CuFe7C2 (P4/mmm) (-1.5% biaxial strain in the (001) plane) was studied in PET-OMat-S (machine-learned potential), where its E_strained − E_unstrained equals 6.394 meV per atom and its mean in-plane stress σ∥ (positive = tensile) equals -6.721 GPa.
Cs3CuS (P63/mmc, hexagonal) was studied in r²SCAN, where its ρ equals 3.062 g/cc, its mean NN distance equals 3.468 Å, its lattice parameter along the a axis equals 8.494 Å, its lattice constant c equals 8.583 Å and its average of the 6 shortest interatomic distances from the Cu site equals 4.247 Å.
HfV2IrO8 (C2/m, monoclinic) was studied in PET-OMat-S (machine-learned potential) (remark: without LO-TO splitting), where its highest-frequency Γ mode without LO–TO splitting equals 752 cm^-1.
Hg2BrI (I4mm) (+2% biaxial strain in the (110) plane) was studied in r²SCAN, where its mean atomic volume equals 36.0 Å3/atom.
Within GW (G0W0 from PBE), Al4P3As (Cm) (+3.6% biaxial strain in the (001) plane, other dimensions held) is found to have a calculated lowest direct bandgap of 2.386 eV.
Within r²SCAN, Cu2ZnPbS4 (I-42m, tetragonal) is found to have a ρ of 5.311 g/cc, a mean NN distance of 2.339 Å, a lattice parameter along the a axis of 5.507 Å, a lattice constant c of 10.88 Å and a closest interatomic contact involving lead of 2.596 Å.
Within DFT-LDA, Ni6SbTe2 (I4mm) (+1% biaxial strain in the (110) plane) is found to have a mean atomic volume of 14.6 Å3/atom.
SnGe (F-43m) (-1.5% biaxial strain in the (001) plane) was studied in GFN1-xTB (tight binding) (remark: without LO-TO splitting), where its highest-frequency Γ mode without LO–TO splitting equals 234 cm^-1.